Calculated properties

[PBEsol] cubic Cu1 S8 V4 [F-43m]: magnetic moment = 0.00 μ_B/atom
[vdW-DF-cx] AsS3 [P6]: magnetic moment = 0.00 μ_B/atom
[rev-vdW-DF2] RbSnF3 [P21/m]: magnetic moment = 0.00 μ_B/atom
[r2SCAN] monoclinic Al1 B1 Cu2 Se4 [Pc]: magnetic moment = 0.00 μ_B/atom
[r2SCAN] rhombohedral Li1 Ni2 O6 Sb1 [R3]: magnetic moment = 0.00 μ_B/atom
[r2SCAN] tetragonal AgBO2 (silver metaborate) [I-42d]: magnetic moment = 0.00 μ_B/atom
[HSE06] CdIn2S4 [Fd-3m]: magnetic moment = 0.00 μ_B/atom
[PBE] tetragonal Co1 Ni1 Sn2 U2 [P-4m2]: magnetic moment = 0.00 μ_B/atom